First-principles data

CdSiN2 in Pna2_1, no. 33 by HSE06 hybrid DFT → smallest HSE06 direct gap between the first and second conduction bands near the band edge (up to 5 eV) 2.60 eV
Zr4GaN2 in P6_3/mmc, no. 194, (10-15) face by r2SCAN meta-GGA → electron work function 3.92 eV